{"compound": "Re2MoO9", "space_group": "Cmmm, no. 65", "method": "MACE-MPA-0 (machine-learned potential)", "bulk modulus [GPa]": 162}
{"compound": "Al2AsSb", "space_group": "P-4m2", "method": "PBEsol", "shear modulus (Hill average) [GPa]": 33.12, "Young's modulus (Hill average) [GPa]": 84.25, "elastic constant C11 [GPa]": 112.2, "elastic constant C12 [GPa]": 26.28, "elastic constant C13 [GPa]": 46.35}